Computed values

We ran DFT (LDA) on Sc$_4$CoCu$_3$ intermetallic (space group P4/mmm, #123) (biaxial ε$_∥$ = -3.6%, (001) plane) and found that its total magnetic moment per atom is 0.02 μB per atom.

When AgTePSe (space group R3m) is calculated with DFT-HSE06, the calculated minimum vertical band gap is 0.329 eV and the reciprocal of the direction-averaged inverse hole effective mass is 0.060 m₀.

When AuCo$_4$NiSn$_2$ intermetallic (space group Amm2, #38) is calculated with DFT-r2SCAN (remark: doubtful: it includes the strain energy of another functional's geometry), the formation energy per atom is 0.19 eV/atom.

When NbWCo6 (space group P-3m1) is calculated with DFT-PBEsol, the ρ$_{calc}$ is 11.58 g/cm³, the mean nearest-neighbour distance is 2.449 Å, the unit-cell edge length a is 5.066 Å, the lattice parameter c is 8.131 Å and the average nearest-neighbor distance at the 12-coordinate Co site is 2.513 Å.